DFT results

r2SCAN+rVV10 run on PbBiScSe4 (P2/m, No. 10) (remark: without LO-TO splitting) finished: top zone-centre optical mode = 239 cm-1
DFT-r2SCAN run on Ti2WAl (Fm-3m) finished: theoretical density = 8.00 g/cm3, formation energy with respect to competing phases = 21 meV/atom, cohesive energy Ec = 5.50 eV/atom, D(EF) = 0.73 per eV per atom